Computed values

r2SCAN+rVV10 gives orthorhombic K2NaMgBr5 in Cmc21 an electron density of states mass of 0.36 m_e, an effective density of conduction states at 300 K of 5.4e+18 per cm³, a distance to the next conduction band of 0.84 eV, a hole mass of 10 m_e, a hole density of states mass of 13 m_e and an effective density of valence states at 300 K of 1.1e+21 per cm³. DFT (r2SCAN) predicts that CsClF4 in I4/mcm has a formation energy of -1.54 eV per atom.